Formula  Symmetry  Case  Functional  Remark  Result
Si2CGe  P3m1  (11-20) surface, 5.3 Å film  optB86b-vdW  -  electronic DOS in a window of about ±0.2 eV centered on the Fermi energy 0.532 states/eV per atom
WMoS4  Pm  sheet, 1 layer  HSE06@PBE  -  electron affinity χ 3.62 eV
ordered Sb₀.₅As₁.₅In  P-6m2  neutral v_Sb, 24 atoms per supercell, pure elements as reference  MACE-MPA-0 (machine-learned potential)  -  E_f 0.91 eV
Al₄CuPt  I422  -  revPBE  doubtful  electronic DOS in a window of about ±0.2 eV centered on the Fermi energy 0.391 states/eV per atom